DFT results

CHF3 on the 0.5 ML threefold-O (2×1) precovered W(110) surface (coverage 0.88 per nm², intact) was studied in r²SCAN+rVV10, where its min. nonbonded d(F···W), F in adsorbate, W in surface equals 3.23 angstrom, its maximum change in C–F bond length upon adsorption equals 0.010 angstrom and its maximum change in C–H bond length upon adsorption equals -0.001 angstrom.